Crystal; Case; Theory; Remark; Log10 of the defect's diffusivity in cm²/s (at 100 °C, Fermi level at the conduction band minimum, with trapping at charge 0); Log10 of the defect's diffusivity in cm²/s (at 200 °C, Fermi level at the conduction band minimum, with trapping at charge 0); Log10 of the defect's diffusivity in cm²/s (at 300 °C, Fermi level at the conduction band minimum, with trapping at charge 0); Log10 of the defect's diffusivity in cm²/s (at 400 °C, Fermi level at the conduction band minimum, with trapping at charge 0)
V_O in a-InGaZnO4; N = 168 atoms, sample 4; HSE06 + transition-state theory with r2SCAN prefactors; "a learned potential made the glass; not checked against measurements"; -21.4; -17.1; -14.3; -12.3